{"compound": "olivine-type Mg2SiSe4", "method": "r²SCAN+rVV10", "density [g/cm³]": 4.04, "energy above competing phases [meV/atom]": -27, "cohesive energy [eV/atom]": 3.83}
{"compound": "Sr5Au2O8", "space_group": "I4/mmm", "method": "r²SCAN+rVV10", "formation energy [eV/atom]": -2.26}